Crystal  System  Method  Length of its Si-Si bond to the surface (before the kick) [Å]  Mean Si-Br bond length within the group before the kick [Å]  Si-H bond distance internal to the group, pre-kick [Å]  pre-recoil total Bader charge of the fragment [e]
initially bare Si(100), with buckled dimers (p(2×2)), then modified (added HBr: 6.8 per nm²)  recoil ejection of SiHBr2 from the surface, kick along the outward normal to the group SiHBr2 as a whole, which has 1 Si-Si bond to the surface and whose Si lies 1.29 Å below the highest atom, 1.18 nm² cell at 0 K  r2SCAN meta-GGA  2.37  2.21  1.47  -0.07